PET-OMat-S (machine-learned potential) predicts that ordered GeS₀.₅Se₀.₅ (#11) (remark: doubtful: it includes the strain energy of another functional's geometry) has a relative energy E_rel (reference: Pmn21 ordering) of 0.003 meV/atom. HSE06 hybrid DFT predicts that ordered SnS₀.₅Se₀.₅ (#8) (remark: doubtful: it includes the strain energy of another functional's geometry) has a relative energy E_rel (reference: Pmn21 ordering) of 0.039 meV/atom. GFN1-xTB (tight binding) gives ordered WS₀.₅Se₁.₅ (#11) a relative energy E_rel (reference: Pmn21 ordering) of 5.985 meV/atom.